We ran r2SCAN meta-GGA on the (10-11) facet of Sr4In2Ga [R-3m] (4.8 Å thin film) and found that its theoretical E_g is 0.00 eV.
When the (100) surface of YbFe4Ge2 [P42/mnm] (7.1 Å film) is calculated with HSE03, the theoretical E_g is 0.00 eV.
We ran HSE06 hybrid DFT on the (100) facet of LaIrPdGa2 [P4/nmm] (6.4 Å thin film) and found that its theoretical E_g is 0.00 eV.
When the (100) facet of FeAuZn [P4/nmm] (11.8 Å thin film) is calculated with HSE12s, the theoretical E_g is 0.00 eV.
We ran PBEsol+D3 on the (100) surface of SnTe3 [P4/nmm] (11.0 Å film) and found that its theoretical E_g is 0.00 eV.
When MnNiV2O7 [C2] is calculated with HSE06 hybrid DFT (remark: not the ground state; doubtful: it relaxed to a cell whose proportions differ from the given one's by over 8%), the theoretical E_g is 3.00 eV.
When the (100) surface of SrRhNiSb2 [P4/nmm] (4.5 Å film) is calculated with HSE06 hybrid DFT, the theoretical E_g is 0.00 eV.
We ran GGA-PBEsol on NpCu2Ge2 [I4/mmm] and found that its theoretical E_g is 0.00 eV.